r2SCAN meta-GGA predicts that a pair made of substitutional Fe on the Ga site and substitutional Mg on the Ga site in GaN (charge 0, Cs symmetry, local vibrational mode: the highest of 3, mainly a stretch of N-Mg, in a phonon gap) has a fraction of the mode's kinetic energy on one N atom 2.11 Å from the defect Mg atom of 0.57, a proportion of the vibrational mode's kinetic energy localised on the magnesium of the defect of 0.15 and a kinetic energy distribution (KED) fraction for one nitrogen atom in the vicinity of the defect of 0.11.